| Compound | Space group | Case | Functional | Result |
|---|---|---|---|---|
| ReBaF₆ | R3̄, #148 | - | HSE06 | lowest optical phonon at the zone centre (negative if imaginary) 20.38 cm⁻¹ |
| SnPd₃Mg₂ | P3̄m1, #164 | - | PET-OMAD-S (machine-learned potential) | volume 16 Å³/atom |
| CdNaP | F4̄3m, #216 | - | RPA@r²SCAN | formation energy -0.4 eV/atom |
| tetragonal YC₂ | - | biaxial ε∥ = -1%, (001) plane | PBEsol | lowest optical phonon at the zone centre (negative if imaginary) 357.5 cm⁻¹ |